{"compound": "Cu(100) (clean surface)", "system": "ordered monolayer of the alkyne C6H10 (R-C≡CH → RCC* + ½ H2, R = butyl), 3.94 molecules per square nanometre, with 1 in the computational cell", "method": "BEEF-vdW on rev-vdW-DF2 geometries", "remark": "this kind of calculation missed its lab check; such changes were mostly too negative", "ΔΦ [eV]": -1.44}
{"compound": "Ru(0001) (clean surface)", "system": "ordered monolayer of the amine C6H7N (R-NH2 → RNH2*, R = phenyl), 3.97 molecules per square nanometre, with 2 in the computational cell", "method": "rev-vdW-DF2", "remark": "this kind of calculation missed its lab check; such changes were mostly too negative", "ΔΦ [eV]": -2.26}
{"compound": "pristine m-HfO2(-111)", "system": "ordered monolayer of the thiol C6H6S (R-SH → RS* + H*, R = phenyl, H* on a surface anion), 2.29 molecules per square nanometre, with 1 in the computational cell", "method": "optB88-vdW on rev-vdW-DF2 geometries", "remark": "this kind of calculation missed its lab check; such changes were mostly too negative", "work function shift relative to the uncoated surface, from the vacuum potential step in the absence of band bending [eV]": -0.73}
{"compound": "hydroxylated α-Al2O3(0001) slab with 15.3 bridging OH per nm² of surface", "system": "ordered monolayer of the silanetriol C18H40O3Si (O-H* + R-Si(OH)3 → O-Si(OH)2R* + H2O, R = octadecyl), 5.11 molecules per square nanometre, with 1 in the computational cell", "method": "BEEF-vdW on rev-vdW-DF2 geometries", "remark": "this kind of calculation missed its lab check; such changes were mostly too negative; the silanes aren't cross-linked", "work function shift relative to the uncoated surface, from the vacuum potential step in the absence of band bending [eV]": 0.99}
{"compound": "clean Cu2O(111) surface", "system": "ordered monolayer of the alcohol C4H10O (R-OH → RO* + H*, R = butyl, H* on a surface anion), 4.84 molecules per square nanometre, with 3 in the computational cell", "method": "BEEF-vdW on rev-vdW-DF2 geometries", "remark": "this kind of calculation missed its lab check; such changes were mostly too negative; a non-stoichiometric surface may be more stable; not every molecule is bonded to the surface; protons moved, so the layer isn't quite the equation's product; includes a rearrangement of the surface", "work function shift relative to the uncoated surface, from the vacuum potential step in the absence of band bending [eV]": -1.62}